DFT results

Task: estimate the an optimally tuned hybrid (PBE-based, from HSE06's permittivity) result for CdZn2O3 (space group Imm2) (permittivity: HSE06).
Answer: optimally tuned short-range exact-exchange fraction 23.9 % and mean-square spread of the Wannier orbital chosen for optimal tuning 1.65 Å²

Q: What does an optimally tuned hybrid (PBE-based) give for CsRbPb2 (space group I41/acd)?
A: The optimally tuned short-range exact-exchange fraction is 23.8 % and the mean-square spread of the Wannier orbital chosen for optimal tuning is 8.65 Å².

Task: estimate the an optimally tuned hybrid (PBE-based) result for FrH (space group Fm3̄m, cubic).
Answer: optimally tuned short-range exact-exchange fraction 41.8 % and mean-square spread of the Wannier orbital chosen for optimal tuning 2.78 Å²

Q: What does an optimally tuned hybrid (PBE-based) give for chalcopyrite MgSnAs₂?
A: The optimally tuned short-range exact-exchange fraction is 27.0 % and the mean-square spread of the Wannier orbital chosen for optimal tuning is 3.22 Å².

Q: What does an optimally tuned hybrid (PBE-based) give for GaAlSi2As2 (space group P63mc)?
A: The optimally tuned short-range exact-exchange fraction is 31.8 % and the mean-square spread of the Wannier orbital chosen for optimal tuning is 2.00 Å².

Task: estimate the an optimally tuned hybrid (PBE-based) result for Al₂RhTa₃O₆F₁₂ (space group P3̄, trigonal).
Answer: optimally tuned short-range exact-exchange fraction 25.3 % and mean-square spread of the Wannier orbital chosen for optimal tuning 1.10 Å²

Q: What does an optimally tuned hybrid (PBE-based) give for MgZnSi₂P₄ (space group P222₁, orthorhombic)?
A: The optimally tuned short-range exact-exchange fraction is 25.6 % and the mean-square spread of the Wannier orbital chosen for optimal tuning is 2.88 Å².

Task: estimate the an optimally tuned hybrid (PBE-based) result for GeO₂ (space group Pbcn, orthorhombic).
Answer: optimally tuned short-range exact-exchange fraction 27.0 % and mean-square spread of the Wannier orbital chosen for optimal tuning 0.79 Å²

Q: What does an optimally tuned hybrid (PBE-based) give for CdIn₃AsSe₄ (space group R3m, rhombohedral)?
A: The optimally tuned short-range exact-exchange fraction is 29.8 % and the mean-square spread of the Wannier orbital chosen for optimal tuning is 2.69 Å².

Task: estimate the an optimally tuned hybrid (PBE-based) result for HfO2 (space group P42/nmc).
Answer: optimally tuned short-range exact-exchange fraction 26.3 % and mean-square spread of the Wannier orbital chosen for optimal tuning 1.15 Å²

Task: estimate the an optimally tuned hybrid (PBE-based) result for KNaCuAsO₄ (space group I4̄, tetragonal).
Answer: optimally tuned short-range exact-exchange fraction 34.2 % and mean-square spread of the Wannier orbital chosen for optimal tuning 2.35 Å²

Q: What does an optimally tuned hybrid (PBE-based) give for La5NdAl6O18 (space group P321)?
A: The optimally tuned short-range exact-exchange fraction is 28.5 % and the mean-square spread of the Wannier orbital chosen for optimal tuning is 1.41 Å².

Task: estimate the an optimally tuned hybrid (PBE-based) result for GaSi₂P (space group R3m, rhombohedral).
Answer: optimally tuned short-range exact-exchange fraction 22.9 % and mean-square spread of the Wannier orbital chosen for optimal tuning 4.18 Å²

Task: estimate the an optimally tuned hybrid (PBE-based) result for ZnBeTe₂ (space group P4̄m2, tetragonal).
Answer: optimally tuned short-range exact-exchange fraction 34.4 % and mean-square spread of the Wannier orbital chosen for optimal tuning 3.24 Å²

Q: What does an optimally tuned hybrid (PBE-based) give for alpha-SrCN2 (space group Pnma)?
A: The optimally tuned short-range exact-exchange fraction is 36.7 % and the mean-square spread of the Wannier orbital chosen for optimal tuning is 2.95 Å².

Task: estimate the an optimally tuned hybrid (PBE-based) result for CdZnSi₂P₄ (space group I4̄, tetragonal).
Answer: optimally tuned short-range exact-exchange fraction 22.9 % and mean-square spread of the Wannier orbital chosen for optimal tuning 3.00 Å²